Computed values

Y17BiIr6O36 (P1, No. 1)
functional: r2SCANh
theoretical fundamental gap including spin–orbit effects: 2.72 eV
density: 6.99 g/cc
decomposition energy (negative if stable): 66 meV atom⁻¹

titanium chromium germanide Ti$_3$Cr$_2$Ge$_3$ (No. 193)
functional: r2SCAN+rVV10
net magnetization: 0.00 μB per atom

stillwellite-type LaGeBO$_5$ (No. 144)
functional: an estimate of Ce³⁺'s light (r2SCAN+U ΔSCF and a learned potential's force constants)
estimated Stokes shift of the Ce³⁺ emission: 0.82 eV
estimated FWHM of each of the two Ce³⁺ emission bands at room temperature: 358 meV

CsMo3Cl7 (P-31c), (0001) surface
functional: r2SCAN+U+rVV10
remark: perhaps lowered by a distortion
γ$_{surf}$: 0.21 J/m^2

TlKGeTe$_5$ (No. 140)
functional: HSE06 hybrid DFT
theoretical electronic band gap: 0.37 eV

strontium copper scandium sulfide SrCuScS$_3$ (No. 63)
functional: r2SCAN meta-GGA
net magnetization: 0.00 μB per atom

chalcopyrite MgSiAs$_2$ (No. 122)
functional: HSE06 with spin-orbit coupling where it matters, averaged at 300 K, over all directions
average hole effective mass (HSE06): 0.37 m_e

cubic Lu$_2$Ge$_2$O$_7$
functional: r2SCAN+rVV10
G: 133 GPa
Young's modulus: 335 GPa

Ga$_2$ZnGeN$_4$ (No. 121)
functional: HSE06+D3
ΔH$_f$: -0.49 eV/atom

strontium lanthanum oxide Sr$_2$La$_2$O$_5$ (No. 64), Al interstitial defect
functional: the study of a defect (r2SCAN, against HSE06's band edges)
defect formation enthalpy at mid-gap E$_F$ under the growth conditions most favourable to the defect: 0.33 eV
midgap interstitial formation energy E$_{form}$ relative to the elemental phase: -0.14 eV

W$_2$Ni$_3$Pt$_4$ intermetallic (No. 12)
functional: r2SCAN meta-GGA
G: 118 GPa
Young's modulus: 311 GPa

bismuth indium sulfide Bi$_3$InS$_6$ (No. 11), (3 0 $\bar{1}$) surface
functional: r2SCAN+rVV10
remark: may be polar
γ$_{surf}$: 0.47 J/m^2

samarium gold germanide SmAuGe (No. 186)
functional: r2SCAN meta-GGA
ΔH$_f$: -0.94 eV/atom

barium yttrium oxide Ba$_2$Y$_2$O$_5$ (No. 12), substitutional Hf impurity at the Y site
functional: a hydrogen-like model (on r2SCAN's band mass)
remark: a hydrogen-like estimate
donor level below the CBM (HSE06): 0.04 eV
deepest defect level from the nearest band edge (HSE06): 0.04 eV

Ti$_{24}$SiC$_9$PN$_6$S (No. 8), NM calculation
functional: r2SCAN meta-GGA
ΔH$_f$: -1.14 eV/atom

Y3VO6 (Cmc21), (110) surface, slab: large
functional: the study of adsorption in HSE06 (starting from r2SCAN's structures)
E$_{ads}$ of OH (HSE06): -1.77 eV